Calculated properties

Within HSE06 (relaxed in HSE06), a single H atom trapped in an O vacancy in amorphous InGaZnO4, cooled at 3 K/ps (mean over sites) (remark: a learned potential made the glass; not checked against measurements; leaves out levels buried in the valence band, so may be too shallow; some of its traps are shallow in r2SCAN, and may ionise in a larger cell) is found to have an occupied Kohn–Sham defect level relative to the CBM, q = -1 of -1.08 eV.